Simulation summary

Q: What does r²SCAN give for AgInTeS4 in No. 74?
A: The B/G is 3.33, the longitudinal sound velocity vL is 4.34 km/s, the shear wave velocity is 2.01 km/s, the average speed of sound is 2.27 km/s, the Debye temperature (ΘD) is 235 K and the minimal lattice thermal conductivity (k_min) is 0.56 W/(m·K).

Task: estimate the r²SCAN result for BaMg2Ga6 in No. 71.
Answer: ΔHf -0.31 eV atom⁻¹

Task: estimate the r²SCAN result for ScZrTaO6 in No. 102.
Answer: ΔHf -3.53 eV atom⁻¹

Q: What does r2SCAN+rVV10 give for TbDyNBrCl2 in No. 12?
A: The CBM effective mass is 1.10 m0.

Task: estimate the r²SCAN result for Ta5Ru4Rh in No. 123.
Answer: Im ε_inter at ħω = 0.5 eV 68, Im ε_inter at ħω = 0.75 eV 71, Im ε_inter at ħω = 1 eV 30, Im ε_inter at ħω = 1.25 eV 24, Im ε_inter at ħω = 1.5 eV 22 and Im ε_inter at ħω = 2 eV 24

Q: What does r2SCAN+rVV10 give for La5Se5S2 in No. 12?
A: The mean atoms-in-molecules (AIM) charge on La is 1.82 e, the mean atoms-in-molecules (AIM) charge on Se is -1.30 e and the mean atoms-in-molecules (AIM) charge on S is -1.31 e.

Task: estimate the r2SCAN+U result for Ba2SrCr2O6 in No. 139.
Answer: shear modulus μ 61.6 GPa, modulus of elasticity in tension 157 GPa, negative ratio of transverse to axial strain 0.27, density ρ 5.76 g/cc, bulk modulus 112 GPa and A^U 0.69

Task: estimate the r2SCAN+rVV10 result for C4H10CaN2O5 in No. 2.
Answer: main component Vzz of the EFG tensor at Ca -1.65 ×10²¹ V/m², Ca quadrupolar asymmetry parameter ηQ 0.91, Ca NQCC (absolute value) 1.62 MHz and maximum calcium nuclear quadrupole resonance (NQR) frequency 0.317 MHz

Q: What does r²SCAN give for Mg2Au6Sn in No. 12?
A: The lightness in the CIE L*a*b* color space is 89, the redness (a*) is 0.00, the b* coordinate in CIELAB colour space is 4 and the C* is 4.

Task: estimate the r²SCAN result for Ti2Co2Ni in No. 63.
Answer: ΔHf -0.30 eV atom⁻¹

Q: What does r2SCAN+rVV10 give for gallium bismide in No. 225?
A: The ωp is 9.90 eV, the root mean square (RMS) electron velocity on the Fermi surface is 13.5 ×10⁵ m/s and the ρ0λ product is 7.01 ×10⁻¹⁶ Ω m².

Task: estimate the r²SCAN result for RuZnSn in I4/mmm.
Answer: volume per atom 16.7 Å^3/atom

Task: estimate the r2SCAN shifted to the HSE06 gap result for NaAmPO4 in P3m1.
Answer: calculated offset of the absorption onset above the band gap 1.62 eV, direct optical absorption onset E_onset at 10 μm⁻¹ 3.75 eV, α_direct at λ = 589 nm 0.41 per μm and limiting efficiency of a 0.5-micrometre-thick solar cell based on the direct absorption spectrum 8.4 %

Q: What does r²SCAN give for LaNiIn5 in No. 123?
A: The hyperbolic spectral bandwidth Δ(ħω) is 0.00 eV and the absorptive part ε2 of the interband dielectric function averaged from 800 to 2500 nm is 37.

Q: What does r²SCAN give for La2Ir4ZnGe3 in No. 115?
A: The density of states at the Fermi level is 0.61 per eV per atom.

Q: What does r2SCAN+rVV10 give for Cs3TeO4F in No. 215?
A: The ΔHf is -1.86 eV atom⁻¹.